Simulation summary

Ti2TaNbRu4 [P4/mmm, no. 123] (+1% uniaxial strain along [110]) was studied in r2SCAN+rVV10 (remark: doubtful), where its density of states N(E) averaged over approximately E_F ± 0.2 eV equals 0.769 states/eV per atom.

Ga2Al2N3As [P3m1] (-2% uniaxial strain along [11-20]) was studied in PBE+D4, where its density of states N(E) averaged over approximately E_F ± 0.2 eV equals 0.205 states/eV per atom, its energy relative to the unstrained structure equals 2.657 meV/atom and its stress along the uniaxial loading direction (positive for tension) equals -3.075 GPa.